formula; space group; system; functional; remark; result
(110) La4CuZn surface; P4/mmm; thickness t = 7.9 Å; WC; -; electron work function 2.1 eV
(100) Mg3PdCu surface; Cmcm; thickness t = 4.5 Å; DFT (PBEsol); doubtful; electron work function 3.6 eV
WRuGe2; Fm-3m; -; DFT (PBEsol); -; lowest zone-center optical phonon frequency (negative if imaginary) 62.99 cm⁻¹
ordered W0.75Mo0.25N; Pmn21; neutral interstitial boron atom (B_{i}), periodic cell with 32 atoms; hybrid DFT (HSE06); -; N(E) within ~0.4 eV of EF 0.316 states/eV per atom
Nb2Co3Cu; Ama2; -; DFT (PBEsol); -; atomic volume 12 A^3/atom
L10 CoPt; P4/mmm; Sb substituting for Co, 1 in 16; N12; doubtful; total magnetization of the cell 31.8 μB
Cs2WClBr5; I4mm; neutral W antisite on the Br site (site 1 of 2), 36-atom supercell; DFT (r2SCAN); -; "mean outward displacement of first-shell atoms from the defect site -1.634 angstrom; largest host-atom relaxation distance 1.634 angstrom"
SrRuCoO6; P312; -; TASK; doubtful; maximum spin magnetic moment on a single atom 1.322 μB
HfTi3C2N2; P4mm; (110) surface, 10.9 Å film; r2SCAN+SOC; doubtful: it includes the strain energy of another functional's geometry; surface energy σ 1.4 J m⁻²
NbIr8; I4/mmm; (100) surface, 8.2 Å film; TM; -; calculated band gap 0.0 eV
La3RhPt2In3; P-62m; -; DFT (PBEsol); -; lowest zone-center optical phonon frequency (negative if imaginary) 69.92 cm⁻¹
Ti5Mn4Fe; P4/mmm; -; DFT (PBEsol); -; bulk modulus B0 168 GPa
W2Ir9Pd; P4/mmm; neutral antisite iridium on the tungsten sublattice (IrW), periodic cell with 48 atoms; HISS; -; N(E) within ~0.4 eV of EF 0.427 states/eV per atom
Ba2AgZn3Sb4; P-4m2; -; DFT (PBEsol); doubtful; N(E) within ~0.4 eV of EF 0.281 states/eV per atom
Ba3Pd2Cd2; Immm; -; DFT (PBEsol); doubtful: it relaxed to a cell whose proportions differ from the given one's by over 8%; N(E) within ~0.4 eV of EF 0.556 states/eV per atom
Ti2NbMo5; I4/mmm; -; PET-OMAD-S (machine-learned potential); -; "VRH shear modulus G 46.58 GPa; polycrystalline Young's modulus (Hill) 129.5 GPa; ω_max(Γ) of the simulation cell 288.2 cm⁻¹; mixing energy relative to Ti3Mo5 and Nb3Mo5 in the Im-3m structure -4.071 meV atom⁻¹; isotropic Poisson ratio (VRH) 0.390; speed of sound (longitudinal, polycrystalline) 5.378 km/s"
O3-NaCoO2; R-3m; (11-20) surface, 5.8 Å film; hybrid DFT (HSE06); doubtful; E_vac − E_VBM 5.9 eV
Ge5Si; P21; nitrogen substituting for germanium (NGe) (site 2 of 5), 1/20 substitution; r2SCAN+SOC; doubtful: it includes the strain energy of another functional's geometry; substitutional energy 1.5 eV
Cd3ZnS3Te; P3m1; -; Stillinger-Weber (force field); -; atomic volume 25 A^3/atom
LaZrCu; Cmcm; -; hybrid DFT (HSE06); -; N(E) within ~0.2 eV of EF 0.791 states/eV per atom
Cu2ZnGeTe4; I-42m; Al substituting for Ge, 1 in 5; DFT (r2SCAN); -; "unit-cell parameter a 6.018 angstrom; c 11.98 angstrom; average distance from the dopant site to its 4 nearest neighbors 2.631 angstrom; relative variation of the volume per atom -0.448 %"
CdZn5S6; R3; bromine substituting for sulfur (BrS) (site 4 of 4), 1/12 substitution; PBEsol+D3(BJ); -; "calculated widest band gap in the vicinity of the Fermi level 2.094 eV; calculated electronic gap between occupied and empty levels 0.000 eV"
CaYO4; Cm; -; DFT (LDA); doubtful: it includes the strain energy of another functional's geometry; formation energy -2.8 eV atom⁻¹
Ba2Sr2Pd; P4/mmm; -; DFT (r2SCAN); -; N(E) within ~0.4 eV of EF 0.780 states/eV per atom
6H-PbI2; -; nanosheet, 2 ML; r2SCAN+D3(BJ); -; cleaving energy 0.2 J m⁻²
ScBi2S4Cl; C2/m; -; DFT (PBEsol); doubtful: it relaxed to a cell whose proportions differ from the given one's by over 8%; atomic volume 22 A^3/atom
TaRh5Ga4; P4/mmm; -; DFT (r2SCAN); -; "unit-cell parameter a 2.938 angstrom; c 16.11 angstrom"
Pb3SeTe2; Pmmn; (010) surface, 12.7 Å film; HSE12; -; EA 3.3 eV
PdPtGe; P31m; neutral Pt-on-Ge antisite (next to 3 Pd and 6 Pt), 27-atom cell; DFT (r2SCAN); -; "mean outward displacement of first-shell atoms from the defect site 0.093 angstrom; largest host-atom relaxation distance 0.162 angstrom"
(10-11) W6Ag surface; R-3; thickness t = 7.8 Å; r2SCAN+rVV10; -; surface energy σ 3.7 J m⁻²
Ni2Al3; I4/mmm; -; DFT (PBEsol); -; atomic volume 12 A^3/atom
(010) MgMnBi2S4Cl2 surface; C2/m; thickness t = 3.8 Å; DFT (PBEsol); not the ground state; maximum spin magnetic moment on a single atom 4.194 μB